Compound, Space group, Case, Theory, Remark, Result
wurtzite AlN, P63mc, "Au on Al's site, charge -1, spin 1/2, about C3v symmetry, nucleus: N with 4 Al at 1.91 Å, 3.05 Å from the atom with the most spin", r2SCAN on HSE06 geometries, in a test radical the isotropic part was over 25% off the all-electron value, ¹⁴N isotropic hyperfine coupling constant 11.6 MHz; ¹⁴N anisotropic hyperfine constant b (A∥ = a + 2b) 2.10 MHz
hexagonal BN, -, "Al_B, at the measured lattice, charge -1, spin 1/2, about Cs symmetry, nucleus: N with 3 B at 1.43 to 1.49 Å, 1.49 Å from the atom with the most spin, mean of 2 alike", HSE06, this charge is never the stable one, ¹⁴N isotropic hyperfine coupling constant 9.99 MHz; ¹⁴N anisotropic hyperfine constant b (A∥ = a + 2b) 2.12 MHz; ¹⁴N nuclear quadrupole coupling constant -0.55 MHz; nuclear quadrupole coupling asymmetry η 0.72; net unpaired spin inside the atomic Voronoi polyhedron 0.044 electrons; s contribution to the site's PAW-sphere spin magnetisation 0.003 electrons